Calculated properties

formula & case & method & remark & thermodynamic threshold energy at 0 K [eV] \\
\hline
gas-phase dissociative ionization e⁻ + SnMe3(NH2) → SnMe3⁺ + NH2 + 2 e⁻ & - & ωB97M-V//ωB97X-D3(BJ) & not checked against measurements & 9.61 \\
the gas-phase dissociative ionization e⁻ + CuH(vtms) → Cu(vtms)⁺ (rearranged) + H + 2 e⁻ & vtms: vinyltrimethylsilane & ωB97M-V//ωB97X-D3(BJ) & not checked against measurements & 8.89 \\
gas-phase dissociative electron attachment e⁻ + Hdmap → (CH3)2NCH2CHCH3 + OH⁻ & parent molecule: 1-dimethylamino-2-propanol & ωB97M-V//ωB97X-D3(BJ) & not checked against measurements & 2.41 \\
gas-phase reaction e + IrF(CO) → Ir(CO) + F⁺ + 2e & - & CCSD(T)//ωB97X-D3(BJ) & not checked against measurements & 21.41 \\
formation of the ion–neutral complex SF$_{4}$CF$_{3}$⁺ from CF$_{3}$SF$_{5}$ by electron impact in the gas phase (other products: F + 2e⁻) & parent molecule: trifluoromethylsulfur pentafluoride & ωB97M-V//ωB97X-D3(BJ) & not checked against measurements & 10.90 \\
gas-phase DEA reaction AsOI + e⁻ → AsI + O⁻ & - & ωB97M-V//ωB97X-D3(BJ) & not checked against measurements & 3.44 \\
process e⁻ + As(CF$_{3}$)$_{2}$ → As(CF$_{3}$) + CF$_{3}$⁻ (dissociative attachment, gas phase) & - & B2GP-PLYP-D3(BJ)//ωB97X-D3(BJ) & not checked against measurements & 0.72 \\
gas-phase dissociative ionization e⁻ + SnCl2(OiPr) → SnCl(OiPr) + Cl⁺ + 2 e⁻ & - & B2GP-PLYP-D3(BJ)//ωB97X-D3(BJ) & not checked against measurements & 14.59 \\
the gas-phase dissociative ionization e⁻ + AlCl3(CO) → AlCl3⁺ + CO + 2 e⁻ & - & CCSD(T)//ωB97X-D3(BJ) & not checked against measurements & 12.01 \\
gas-phase dissociative electron attachment e⁻ + MoCl3(PMe3)2 → MoCl3(PMe3)⁻ + PMe3 & - & r2SCAN-D4//ωB97X-D3(BJ) & not checked against measurements & -0.55 \\
gas-phase ion-pair formation e⁻ + GeCl3(OiPr) → GeCl2(OiPr)⁺ + Cl⁻ + e⁻ & - & r2SCAN-D4//ωB97X-D3(BJ) & not checked against measurements & 8.11 \\
gas-phase dissociative electron attachment e⁻ + Ti(CH2SiMe3)Cl3 → TiCl3 + CH2SiMe3⁻ & - & r2SCAN-D4//ωB97X-D3(BJ) & not checked against measurements & 1.78 \\
gas-phase reaction e + MoClBr$_{4}$ → MoClBr$_{3}$ + Br⁺ + 2e & - & PBE0-D3(BJ)//ωB97X-D3(BJ) & not checked against measurements & 13.01 \\
gas-phase dissociative ionization e⁻ + ReMe → Re⁺ + CH3 + 2 e⁻ & - & PBE0-D3(BJ)//ωB97X-D3(BJ) & not checked against measurements & 9.70 \\
F⁻ + Ta channel in DEA to gaseous TaF & - & B2GP-PLYP-D3(BJ)//ωB97X-D3(BJ) & not checked against measurements; includes a large, rough spin-orbit shift; spin-contaminated; an atom's spin-orbit lowering may be too small & 2.52 \\
gas-phase dissociative ionization e⁻ + SnH(NMe2) → Sn(NMe2)⁺ + H + 2 e⁻ & - & PBE0-D3(BJ)//ωB97X-D3(BJ) & not checked against measurements & 8.96 \\
electron-induced heterolytic dissociation AlF$_{3}$(C$_{2}$H$_{4}$) → AlF$_{3}$⁻ + C$_{2}$H$_{4}$⁺ in the gas phase & - & B2GP-PLYP-D3(BJ)//ωB97X-D3(BJ) & not checked against measurements & 10.03 \\
DEA reaction of an isolated In(AsH$_{3}$) molecule yielding In⁻ and neutral AsH$_{3}$ & - & ωB97M-V//ωB97X-D3(BJ) & not checked against measurements; an atom's spin-orbit lowering may be too small & -0.27 \\
the gas-phase dissociative electron attachment e⁻ + WF5(NEtMe) → WF4(NEtMe)⁻ + F & - & PBE0-D3(BJ)//ωB97X-D3(BJ) & not checked against measurements & 3.08 \\
gas-phase dissociative attachment (e + CHF$_{2}$CF$_{2}$CHF$_{2}$ → F + CHF$_{2}$CF$_{2}$CHF⁻, anion made up of weakly associated fragments) & parent molecule: 1,1,2,2,3,3-hexafluoropropane & ωB97M-V//ωB97X-D3(BJ) & not checked against measurements & 2.48 \\
gas-phase ion-pair formation e⁻ + MoCp(OH)2 → Mo(OH)2⁺ + Cp⁻ + e⁻ & - & PBE0-D3(BJ)//ωB97X-D3(BJ) & not checked against measurements; a ground state's spin is unsure & 8.72 \\
gas-phase dissociative electron attachment e⁻ + GeMe3(dmae) → GeMe3⁻ + dmae & dmae: 2-dimethylaminoethoxo & B2GP-PLYP-D3(BJ)//ωB97X-D3(BJ) & not checked against measurements & 2.98 \\
gas-phase ion-pair formation e⁻ + Si(NH2)(NMe2)2 → Si(NH2)(NMe2)⁺ + NMe2⁻ + e⁻ & - & PBE0-D3(BJ)//ωB97X-D3(BJ) & not checked against measurements & 9.25 \\
process e⁻ + SnCl$_{3}$(NCO) → SnCl$_{3}$ + NCO⁻ (dissociative attachment, gas phase) & - & PBE0-D3(BJ)//ωB97X-D3(BJ) & not checked against measurements & -0.01 \\
the gas-phase ion-pair formation e⁻ + MgBr(NH2) → Mg(NH2)⁺ + Br⁻ + e⁻ & - & CCSD(T)//ωB97X-D3(BJ) & not checked against measurements & 8.05 \\
the gas-phase dissociative ionization e⁻ + IrF(CO)2 → IrF(CO)⁺ + CO + 2 e⁻ & - & PBE0-D3(BJ)//ωB97X-D3(BJ) & not checked against measurements; includes a large, rough spin-orbit shift & 12.42 \\
gas-phase dissociative electron attachment e⁻ + AlEt → Al⁻ + C2H5 & - & r2SCAN-D4//ωB97X-D3(BJ) & not checked against measurements & 1.90 \\
gas-phase DI process e⁻ + Ru(CO)(PH$_{3}$) → 2e⁻ + Ru(PH$_{3}$)⁺ + CO & - & CCSD(T)//ωB97X-D3(BJ) & not checked against measurements; a ground state's spin is unsure & 8.35 \\
gas-phase dissociative electron attachment e⁻ + Mg(OH)(OtBu) → Mg(OH) + OtBu⁻ & - & ωB97M-V//ωB97X-D3(BJ) & not checked against measurements & 2.39 \\
gas-phase dissociative ionization e⁻ + GaF3(thf) → GaF2(thf) + F⁺ + 2 e⁻ & thf: tetrahydrofuran & B2GP-PLYP-D3(BJ)//ωB97X-D3(BJ) & not checked against measurements & 23.00 \\
the gas-phase dissociative ionization e⁻ + Ti(OH)4 → Ti(OH)3⁺ + OH + 2 e⁻ & - & B2GP-PLYP-D3(BJ)//ωB97X-D3(BJ) & not checked against measurements & 11.81 \\
gas-phase dissociative electron attachment e⁻ + TaEtCl4 → TaCl4 + C2H5⁻ & - & B2GP-PLYP-D3(BJ)//ωB97X-D3(BJ) & not checked against measurements & 2.66 \\